Simulation summary

r²SCAN gives Ba3Mg6Pt3Ag2Au (Fmm2) a unit-cell edge length a of 6.283 Å, a cell parameter along the b axis of 18.90 Å, a c lattice constant of 12.29 Å, a calculated density of 7.079 g/cm^3, an average nearest-neighbor distance of 2.863 Å and a shortest Au nearest-neighbour distance of 2.810 Å.

r2SCAN+D3(BJ) gives PdHF6 (C2/m) (remark: doubtful) a unit-cell edge length a of 4.947 Å and a cell parameter along the b axis of 8.194 Å.